Calculated properties

ZrNb2Se4Te2 (space group P3m1) by r2SCAN+rVV10+SOC → formation energy -0.96 eV/atom
ordered MgSe0.4Te0.6 (space group I-4m2, No. 119) by PBEsol+D3(BJ) → formation energy -0.91 eV/atom
Pt2S2Se4Zr (space group Cm, No. 8) by PET-OMAD-S+D3(BJ) (machine-learned potential) → formation energy -0.74 eV/atom
BaLaCoSe4 (space group I4mm) by HSE06 → formation energy -1.45 eV/atom
ordered In0.5Al0.5P0.5As0.5 (space group Cc, No. 9) by GGA-PBEsol → formation energy -0.35 eV/atom
Cr3S3Se3V (space group P1, No. 1) by r²SCAN (remark: not the ground state) → formation energy -1.01 eV/atom
ordered Zr0.5Ti0.5V2Mo3 (space group C2/m, No. 12) by SevenNet-0 (machine-learned potential) → formation energy -0.12 eV/atom
Nb2O7Sr2 (space group Cmc21, No. 36) by LDA (remark: doubtful: it includes the strain energy of another functional's geometry) → formation energy -3.22 eV/atom
BiEu2Na3S6 (space group C2/m, No. 12) by HSE06 → formation energy -1.38 eV/atom
ordered In0.5Ga0.25Al0.25Sb0.5As0.25P0.25 (space group Cm, No. 8) by r²SCAN → formation energy -0.33 eV/atom
CrPbRu2 (space group R-3m, No. 166) by optB86b-vdW (remark: doubtful: it includes the strain energy of another functional's geometry) → formation energy 0.35 eV/atom
CSc6Y2 (space group Fm-3m, No. 225) by HSE06 (remark: doubtful: it includes the strain energy of another functional's geometry) → formation energy -0.05 eV/atom
HfRu2Cd (space group P4/mmm) by GGA-PBEsol → formation energy -0.15 eV/atom
Cd3HgMg2S3Te3 (space group P31m, No. 157) by HSE06 → formation energy -0.76 eV/atom
A15 Mo3Sn (space group Pm-3n, No. 223) by r²SCAN → formation energy 0.06 eV/atom
Ag2AuZn (space group I-4m2, No. 119) by TM → formation energy -0.08 eV/atom
CdNa2STe (space group P3m1, No. 156) by GGA-PBEsol → formation energy -0.82 eV/atom
C2Nb4SiZn (space group P-6m2, No. 187) by rev-vdW-DF2 (remark: doubtful: it includes the strain energy of another functional's geometry) → formation energy -0.51 eV/atom
BaO3Zr (space group R-3c, No. 167) by MACE-MPA-0+D3(BJ) (machine-learned potential) → formation energy -3.47 eV/atom [observed: BaO3Zr (Pm-3m): formation enthalpy = -1779.4 kJ/mol]
A15 PtV3 (space group Pm-3n, No. 223) by r²SCAN → formation energy -0.48 eV/atom
OSr2Te (space group P4/nmm, No. 129) by GGA-PBEsol → formation energy -2.28 eV/atom
CsIrS2 (space group R3m, No. 160) by GGA-PBEsol → formation energy -0.74 eV/atom
BaScIn2 (space group P4/mmm) by AM05 (remark: doubtful: it includes the strain energy of another functional's geometry) → formation energy -0.42 eV/atom
F2LaLuS2 (space group C2/m, No. 12) by PET-MAD-S 1.6 (machine-learned potential) → formation energy -3.29 eV/atom